crystal	case	method	remark	surface energy [J/m²]
beta-SeO$_2$	(210) surface	r2SCAN+rVV10	perhaps lowered by a distortion	0.42